Co2Ni2Ru in No. 166 / PET-OMat-S (machine-learned potential) (remark: not the ground state) / second-order elastic constant C44: 93.53 GPa / ν_VRH: 0.268 / isotropic aggregate V_P: 5.885 km/s / polycrystalline transverse sound velocity: 3.316 km/s / Debye temperature from elastic constants: 484.9 K